CaSn2 (R-3m) by mBEEF → density of states N(E) averaged over approximately EF ± 0.2 eV 0.170 states/eV per atom, avg. Fermi velocity vF 4.216 10⁵ m/s
MgScZn3 (Cmcm), (001) surface, 8.7 Å film by HSE06 → computed band-gap energy 0.0 eV
PdCu2Sn2 (P-6m2), Pt substituting for Pd, 1 in 6 by PBEsol → substitution energy E_sub 0.1 eV
Au6Ag5Cu (Immm), neutral Au vacancy (next to 6 Ag, 4 Au and 2 Cu), 36-atom cell, from the pure elements by PBEsol → E_form 1.1 eV
cubic double perovskite Ba₂YMoO₆, (110) slab, 5.9 Å thick film by r²SCAN → density of states N(E) averaged over approximately EF ± 0.2 eV 0.603 states/eV per atom
orthorhombic ordered Ba₀.₅Sr₀.₅Ga₂O₄ (Imm2), neutral oxygen vacancy (V_O) (site 1 of 3), pure-element reservoirs, 28-atom supercell by MACE-MPA-0+D3(BJ) (machine-learned potential) → E_form 4.4 eV
orthorhombic RbBeCl₃ (Cmc2₁), (010) slab, 6.9 Å thick film by WC → computed band-gap energy 5.2 eV
orthorhombic Mg₈Pd₂Sn₃ (Cmmm), neutral magnesium vacancy (V_Mg) (7-fold site), 26-atom supercell by HSE12 → density of states N(E) averaged over approximately EF ± 0.4 eV 0.264 states/eV per atom
Sr4Mg3Ag (P4/mmm), (110) surface, 11.4 Å film by PET-OMAD-S (machine-learned potential) → E_surf 0.4 J/m^2
orthorhombic CsNa₂F₃ (Immm) by LDA (remark: doubtful) → directional harmonic mean hole mass ⟨1/mh*⟩⁻¹ 2.476 m_0
orthorhombic TiTaB₃ (Cmcm), (001) slab, 9.2 Å thick film by HSE06 → work function 4.3 eV
monoclinic ZrPt₂S₂Se₄ (Cm), nanosheet, 2 monolayers by r2SCAN+D3(BJ) → cleavage energy 0.4 J/m^2
tetragonal Sr₄RuFe₃O₁₂ (P4/mmm), neutral antisite ruthenium on the iron sublattice (Ru_Fe) (site 1 of 3), 40-atom supercell by r2SCAN+rVV10 → density of states N(E) averaged over approximately EF ± 0.4 eV 0.179 states/eV per atom, spin polarization around the Fermi energy 35.78 %, total spin moment ms of the cell 31.15 Bohr magnetons, largest on-site spin moment 3.808 Bohr magnetons
BaCuSbSe3 (P21/m), (010) surface, 8.2 Å film by HSE06 → ionisation energy 4.7 eV
Rb3RhH6 (Fm-3m), (110) surface, 12.2 Å film by r2SCAN+rVV10 → conduction band minimum below the vacuum level 1.2 eV
tetragonal Mg₂Pd (I4/mcm), (101) slab, 10.5 Å thick film by HSE06 → computed band-gap energy 0.0 eV
monoclinic Sr₆Sn₂O (P2₁/c), neutral antisite strontium on the tin sublattice (Sr_Sn), pure-element reservoirs, 36-atom supercell by PBEsol (remark: doubtful) → E_form 4.0 eV
NbW4CN4 (P3m1), O substituting for N (site 2 of 4), 1 in 16 by r²SCAN → substitution energy E_sub -0.6 eV
In₂SSe₂, nanosheet by PBEsol → conduction band minimum below the vacuum level 4.5 eV
Fe2CoPt3, (010) film, about 11 Å thick ({110} on the underlying tetragonal axes) by r²SCAN → work function 4.9 eV
rhombohedral PdNi₂Si₄ (R3̄m), (112̄0) slab, 9.1 Å thick film by PBEsol → work function 4.8 eV
GdFeO3-type BiMnO₃, (001) slab, 10.8 Å thick film by HSE06 → conduction band minimum below the vacuum level 4.0 eV
tetragonal Hf₃Si₂ (P4/mbm), (100) slab, 7.0 Å thick film by BEEF-vdW (remark: doubtful: it includes the strain energy of another functional's geometry) → E_surf 2.5 J/m^2
rhombohedral CoAg₂Al₂ (R3m), (112̄0) slab, 7.0 Å thick film by HSE06 → net magnetization 0.4 Bohr magnetons per atom